Simulation summary

Q: What does DFT (PBEsol) give for cubic Ni in Fm-3m, #225 (remark: not checked against measurements)?
A: The bulk ballistic conductance per unit area along [1-10] at 300 K is 1.90 ×10¹⁵ S/m².

Task: estimate the r2SCAN meta-GGA result for Pd2Al3 in P-3m1 (remark: not checked against measurements).
Answer: bulk ballistic conductance per unit area along [1-100] at 300 K 0.548 ×10¹⁵ S/m²